Calculated properties

Compound, Space group, System, Method, Result
CoWHfSi2, "I-4m2, tetragonal", (001) in-plane biaxial strain of +3%, r2SCAN+rVV10, magnetic moment per atom 0.4 μB/atom
La2PbHfO6, P4/mmm, -, MACE-MPA-0 (machine-learned potential), average volume per atom 16 Å³/atom
Ag3CsO2, "P-3m1, trigonal", -, GW (G₀W₀@PBE), calculated Eg (direct) 2.838 eV
tetragonal perovskite SnSrO3, -, -, MACE-MPA-0 (machine-learned potential), min. optical phonon freq. at Γ (imag. as negative) -85.61 cm^-1